First-principles data

| compound | symmetry | theory | remark | result |
|---|---|---|---|---|
| TiAg₃KSe₄ | P4̄3m, No. 215 | PBEsol | - | E_Hill 8.66 GPa; Voigt-Reuss-Hill Poisson ratio ν_VRH 0.460 |
| CdBaO₂ | R3̄m, No. 166 | PBEsol | doubtful: two programs disagree under PBEsol | E_Hill 47.32 GPa; polycrystalline shear wave velocity 1.528 km s⁻¹; Debye temperature from elastic constants 203.3 K |
| HgP2 | I4122 | PBEsol | - | E_Hill 30.46 GPa; Voigt-Reuss-Hill Poisson ratio ν_VRH 0.404 |